According to transition-state theory on optB88-vdW//r²SCAN+rVV10, tricarbonyl(trimethylenemethane)ruthenium adsorbed on a full inhibitor layer of HCOOH (bound by HCOOH + OH* → CHO2* + H2O; 1.4 per nm²), less one molecule per cell, on methylated amorphous SiO2 with 2.8 Si-CH3/nm² and 1.4 OH/nm² (model of SiOCH) (1.45 nm² cell) (remark: not checked against measurements; one patch of a glass that a learned potential made; the slab may have a lower form; with estimated vibrations) has a log10 of the rate constant for non-dissociative desorption in s⁻¹ at 150 °C of 10.8, a log10 of the rate constant for non-dissociative desorption in s⁻¹ at 250 °C of 12.2 and a log10 of the rate constant for non-dissociative desorption in s⁻¹ at 350 °C of 13.0.
According to transition-state theory on optB88-vdW//r²SCAN+rVV10, tetrakis(dimethylamido)hafnium adsorbed on a full inhibitor layer of butylamine (bound by BuNH2 → C4H10N* + ½ H2; 6.1 per nm²) on clean (110) facet of W (1.48 nm² cell) (remark: not checked against measurements; with estimated vibrations) has a log10 of the rate constant for non-dissociative desorption in s⁻¹ at 150 °C of 11.1 and a log10 of the rate constant for non-dissociative desorption in s⁻¹ at 250 °C of 12.7.
According to transition-state theory on optB88-vdW//r²SCAN+rVV10, tricarbonyl(2,3-dimethylbutadiene)ruthenium adsorbed on a full inhibitor layer of butanethiol (bound by BuSH → C4H9S* + ½ H2; 6.1 per nm²), less one molecule per cell, on clean (111) facet of Cu (1.48 nm² cell) (remark: not checked against measurements; with estimated vibrations) has a log10 of the rate constant for non-dissociative desorption in s⁻¹ at 150 °C of 10.2, a log10 of the rate constant for non-dissociative desorption in s⁻¹ at 250 °C of 11.8 and a log10 of the rate constant for non-dissociative desorption in s⁻¹ at 350 °C of 12.8.
According to transition-state theory on optB88-vdW//r²SCAN+rVV10, pentakis(dimethylamido)tantalum adsorbed on a full inhibitor layer of bis(dimethylamino)dimethylsilane (bound by SiMe2(NMe2)2 → SiC6H17N2* + ½ H2; 1.9 per nm²) on bare Ru(0001) (1.57 nm² cell) (remark: not checked against measurements; with estimated vibrations) has a log10 of the rate constant for non-dissociative desorption in s⁻¹ at 150 °C of 10.0, a log10 of the rate constant for non-dissociative desorption in s⁻¹ at 250 °C of 11.8 and a log10 of the rate constant for non-dissociative desorption in s⁻¹ at 350 °C of 13.1.
According to transition-state theory on ωB97M-V//r²SCAN+rVV10, (cyclopentadienyl)tris(dimethylamido)hafnium adsorbed on a-Si3N4 surface at coverages of 4.3 nm⁻² for F and 4.3 nm⁻² for NH (1.16 nm² cell) (remark: not checked against measurements; one patch of a glass that a learned potential made; the adsorbed molecule has a nearly broken bond; the slab has a lower form) has a log10 of the rate constant for non-dissociative desorption in s⁻¹ at 150 °C of 8.4, a log10 of the rate constant for non-dissociative desorption in s⁻¹ at 250 °C of 11.1 and a log10 of the rate constant for non-dissociative desorption in s⁻¹ at 350 °C of 12.9.